First-principles data

orthorhombic InKOSe (Pmm2, No. 25) | SevenNet-0 (machine-learned potential) | formation energy -1.1 eV per atom